CoPt [Pm-3m]
functional: PBEsol
net magnetic moment μ: 1.14 μB/atom
observed: CoPt (CuAu type, P4/mmm): saturation moment per atom 1 μB (0 K, ordered state)

Co3Pt [Pm-3m]
functional: LDA
net magnetic moment μ: 1.34 μB/atom

TaCoAl2 [Fmmm], +0.8% uniaxial strain along [010]
functional: PBEsol
net magnetic moment μ: 0.00 μB/atom

TiZr2Al [R-3m, #166], -1.6% uniaxial strain along [11-20]
functional: PBE
net magnetic moment μ: 0.00 μB/atom

VSSe [P3m1, #156], +2% biaxial strain in the (0001) plane, other dimensions held
functional: PBE+D3(BJ)
net magnetic moment μ: 0.28 μB/atom

Heusler MnRh2Sn [Fm-3m, #225]
functional: rSCAN
net magnetic moment μ: 1.25 μB/atom
observed: saturation moment per atom 0.775 μB (L2_1)

TaVSe5 [I4mm, #107]
functional: vdW-DF-cx
net magnetic moment μ: 0.06 μB/atom

rutile-type vanadium(II) fluoride
functional: WC
net magnetic moment μ: 1.00 μB/atom